Simulation summary

Compound  System  Functional  Smallest C-Ru-N angle [degrees]  Largest C-Ru-N angle [degrees]  Smallest C-Ru-O angle [degrees]  Largest C-Ru-O angle [degrees]  Smallest N-Ru-O angle [degrees]  Largest N-Ru-O angle [degrees]
gaseous Ru(NH2)(hfac)(CO)2⁺  doublet, cation of: amidodicarbonyl(hexafluoroacetylacetonato)ruthenium  ωB97X-D3(BJ)  93  94  90  172  85  170